Calculated properties

1. WMoC (P3m1): WC density of states within about 0.2 eV of the Fermi level 0.470 states/eV per atom, mean Fermi velocity 6.505 10⁵ m/s
2. Sc4InN5 (R-3m, No. 166), -1.5% strain applied along the [11-20] axis: PBEsol (remark: doubtful: the gap is so narrow that the bands may be inverted) electron effective mass 0.34 electron masses
3. Li3CoAs2O8 (P21/c, No. 14): PBE+U magnetic moment 0.14 μB per atom
4. rutile VO2: PBE density of states within about 0.2 eV of the Fermi level 0.511 states/eV per atom, spin polarisation near the Fermi level 96.58 %
5. SnCd3Se2Te2 (P4mm, No. 99), +3% (001) biaxial strain: rev-vdW-DF2 volume 27.8 Å³ per atom
6. NaScO2 (I41/amd, No. 141): PBE density 3.560 g/cm³, mean distance to the nearest neighbour 2.136 Å, lattice constant a 4.437 Å, lattice constant c 9.474 Å, mean distance from the Sc site to its 6 nearest neighbours 2.190 Å
7. Cs2LiSbBr6 (P4/mmm, No. 123): r2SCAN calculated band gap 0.22 eV
8. PdSnSb2 (R3m, No. 160), shear strain of +1.5% between the [11-20] and [1-100] directions: PBEsol mean distance to the nearest neighbour 2.649 Å, shortest distance from Pd to its first shell of neighbours 2.585 Å, longest distance from Pd to its first shell of neighbours 2.614 Å